Mo3Ir intermetallic (space group Pm-3n), (110) surface, Mo-terminated, with Ir beneath and, on the other side, Mo-terminated, with Mo and Ir beneath by DFT (r2SCAN) -> mean surface energy 3.10 J/m², mean tensile surface stress averaged over directions 0.8 N/m
Ag2Ga2S3Se (space group C2), single Ag ↔ Ga site swap, charge: 0 by DFT (r2SCAN) -> energy to exchange two nearby atoms 1.62 eV